Computed values

Compound, Method, Remark, Log10 of an upper bound on the high-pressure rate constant in s⁻¹ (200 °C), Log10 of an upper bound on the high-pressure rate constant in s⁻¹ (300 °C), Log10 of an upper bound on the high-pressure rate constant in s⁻¹ (400 °C)
the gas-phase reaction SeH(OEt) → SeH + OEt, a collision-limit estimate on PBE0-D3(BJ), not checked against measurements, -4.2, -0.3, 2.4
gas-phase reaction Ge(NMe2)(OH)3 → Ge(OH)3 + NMe2, a collision-limit estimate on CCSD(T)//PBE0-D3(BJ), not checked against measurements, -16.8, -10.5, -6.0